{"formula": "HfTiO4", "sg": "I41/amd", "xc": "r²SCAN", "volume [Å^3/atom]": 12.1}
{"formula": "CeLa₂CaN₄", "sg": "C2/m, #12", "case": "temperature: 600, bands: hse06, carriers: electrons, doping: 19", "xc": "AMSET without the carriers' screening of phonons (r2SCAN's bands fitted to HSE06's, with spin-orbit coupling)", "μ_e (AMSET, 600 K) [cm²/(V s)]": 20, "AMSET electron mobility along the second-best axis at 600 K [cm²/(V s)]": 19, "fraction of electron scattering due to polar phonons in the pure crystal at 600 K [%]": 97, "Fröhlich scattering rate for electrons in the pristine material at 600 K [per ps]": 169.7, "μ_n from AMSET at 600 K and 10¹⁹ electrons/cm³ [cm²/(V s)]": 19, "σ (AMSET, n_e = 10¹⁹ cm⁻³, T = 600 K) [S/cm]": 31}
{"formula": "Hf₃Li₂N₄", "sg": "R3̄m, #166", "xc": "r²SCAN", "volume [Å^3/atom]": 10.6}
{"formula": "ZnMg₂Sc₆", "sg": "I4/mmm, #139", "xc": "LDA", "compression modulus [GPa]": 59}